DFT results

rev-vdW-DF2 run on the reaction MoCp(NO)* → Mo(NO)* + (Cp)* on Mo(321) (remark: DFT didn't follow the whole path) finished: r(Mo···C) of the scissile bond in the transition structure = 3.52 angstrom, abs(ν_imag) at the TS, rigid slab = 42 cm-1, q_ads(TS), net Bader charge = -1.43 e, ZPE(TS) − ZPE(reactant state) = 0.10 eV